Calculations on Ti7Cr intermetallic (I4/mmm) with DFT (PBEsol) yield a formation enthalpy of 0.1 eV/atom.
Calculations on PtCo4Al5 (P4/m) with r²SCAN+SOC yield a net spin moment of 0.2 μB/atom.
Calculations on CsKRhF6 (cesium potassium rhodium fluoride) (P3m1) (applied [0001]–[1-100] shear of +4.5%) with DFT (PBEsol) yield an electronic density of states near the Fermi level (within about 0.2 eV) of 0.862 states/eV per atom, a spin polarization near E_F of -98.75 %, a largest single-site spin moment (m_max) of 0.531 μ_B, a strain energy E_s of 0.844 meV per atom and a shear stress component of 0.330 GPa.
With HSE06 hybrid DFT, we obtain for Mg3Y3RhAgCu (P-6) (remark: doubtful: it includes the strain energy of another functional's geometry) a formation enthalpy of -0.5 eV/atom.
Calculations on Ni8Al intermetallic (I4/mmm) with r2SCAN meta-GGA yield a net spin moment of 0.5 μB/atom.
Experiment gives Tl2O (R-3m) a formation enthalpy of -179 kJ/mol, or -0.618 eV/atom (anti-CdCl2 type). Calculations on Tl2O (thallium oxide) (R-3m) with r²SCAN+D3(BJ) yield a formation enthalpy of -0.7 eV/atom.
Calculations on CsKCu2C4 (cesium potassium copper carbide) (P4/mmm) (biaxially strained by +1% in the (001) plane) with HSEsol yield a computed min. direct gap of 3.076 eV.
With HSE06 hybrid DFT, we obtain for V4C2InSn (P-6m2) a lowest optical-branch frequency at the BZ center (negative for an imaginary mode) of 74.50 cm-1.